First-principles data

1. In2NSb (Cm), -3.6% uniaxial strain along [100], other dimensions held: DFT-PBEsol density of states within about 0.2 eV of the Fermi energy 0.164 states/eV per atom, strain energy per atom 12.15 meV per atom, stress along the uniaxial loading direction (positive for tension) -4.416 GPa
2. In3P2As (P63mc): DFT (LDA) bulk elastic modulus 67 GPa
3. zirconium titanium platinum silicide (Zr2TiPtSi4) (Pm): optB88-vdW (remark: doubtful: it includes the strain energy of another functional's geometry) formation energy per atom -0.56 eV per atom
4. lanthanum bismuth aluminum oxide (LaBiAl2O6) (R32): HSE06@PBE calculated minimum direct energy gap 4.055 eV